Calculations on Sc8Te7 (scandium telluride) (#139) with r2SCAN+rVV10 yield a net magnetization of 0.00 μB per atom.
Calculations on ZnOsO4 (Cmmm) with r2SCAN meta-GGA yield a net magnetization of 0.00 μB per atom.